Simulation summary

silicon-I, Tl_Si, net spin 1 μB at charge 0 and 0 μB at charge -1 / HSE06 hybrid DFT / transition level above valence band (0/-1) 0.19 eV / transition level below conduction band (0/-1) 0.95 eV [observed: Si (Fd-3m): defect level above the valence band = 0.246 eV (for Tl, acceptor, substitutional), defect level above the valence band = 260 meV (for Tl, acceptor, substitutional)]
the gas-phase dissociative ionization e⁻ + SnH2(NMe2) → SnH(NMe2) + H⁺ + 2 e⁻ / PBE0-D3(BJ)//ωB97X-D3(BJ) (remark: not checked against measurements) / thermochemical threshold energy at 0 K 15.13 eV
bare monoclinic HfO2(-111), etch step *Hf + *OH + HBr(g) → *Hf-Br + H2O(g) (HBr turning OH into H2O; once the site has reacted with 1 HBr), 1.31 nm² cell / RPBE//r2SCAN+rVV10 (remark: not checked against measurements; other bonds change too) / overall barrier (largest rise from any state to a later one, desorption included) 0.20 eV
clean (001) face of TiSi2 in the C54 structure, N atom (bonded to 2 C and Si, and to Ti of the surface) of intact adsorbed SiMe3(NMe2), coverage 0.64 per nm² / RPBE ΔSCF on r2SCAN+rVV10 geometries (remark: its lab check passed, but had no case like this; the thin slab distorts; the surface is metastable, as it has a lower form; a bond of the surface opens) / core-level N 1s binding energy (from the Fermi level, calibrated to one measured line) 399.86 eV
amorphous In-Ga-Zn-O (In:Ga:Zn = 2:1:2), O atom (bonded to 2 In and 2 Zn; 2.94 Å from the defect) at an O vacancy holding one H (charge -1; as H on metal; the missing O was bonded to 3 In and 1 Ga; nearest metals Ga at 1.6 Å, In at 2.2 Å, In at 2.4 Å, In at 2.5 Å and Ga at 3.4 Å) / r2SCAN meta-GGA (remark: such values missed their lab check; a learned potential made the glass; the structure isn't a minimum in HSE06; it may ionize in a larger cell; metals trap two of the electrons, and in HSE06 such forms are almost never as stable as charge +1) / quadrupole coupling C_Q of ¹⁷O -1.83 MHz / field-gradient asymmetry η 0.69
1,2,4-triazole adsorbed on bare RuO2(110), coverage 0.85 per nm², intact / r2SCAN+rVV10 (remark: the slab's magnetism is unchecked; the slab's magnetism is probably much exaggerated) / shortest bond from adsorbate N to surface Ru 2.12 Å / shortest hydrogen bond (N-H···O, from the adsorbate's H to the acceptor) 1.55 Å / largest change in N-H bond length on adsorption 0.049 Å / largest change in C-N bond length on adsorption -0.018 Å / largest change in N-N bond length on adsorption 0.003 Å
amorphous In-Ga-Zn-O (In:Ga:Zn = 3:1:1), O atom (bonded to 2 In and 1 Ga; to 3 In and 1 Ga without the defect; 3.28 Å from the defect) at interstitial H (charge -1; as a hydroxyl; nearest metals In at 2.7 Å, In at 2.7 Å, In at 2.9 Å, In at 3.0 Å and Ga at 3.0 Å) / r2SCAN meta-GGA (remark: such values missed their lab check; a learned potential made the glass; metals trap two of the electrons, and in HSE06 such forms are almost never as stable as charge +1) / quadrupole coupling C_Q of ¹⁷O 5.93 MHz / field-gradient asymmetry η 0.25
β-Si3N4(0001) surface with 6.0 NH2 and 6.0 NH groups per nm², surface N atom (bonded to 2 Si, and to Hf of the adsorbate; 1.5 Å below the adsorbate-free surface's top heavy atom) beside the adsorbed product of the step N-H* + N-Hf(NH2)3* → (N)2Hf(NH2)2* + NH3 (earlier: HfCl4 binds at N-H and loses Cl as HCl, then NH3 replaces the grafted group's Cl with NH2, releasing HCl (three times)), coverage 0.67 per nm² / PBEsol ΔSCF on r2SCAN+rVV10 geometries (remark: its lab check passed, but had no case like this; the product may have lower forms) / core-level N 1s binding energy (from the vacuum level of the adsorbate-free surface, calibrated to one measured line) 399.80 eV / core-level N 1s binding-energy shift (relative to the substrate's own line) -0.76 eV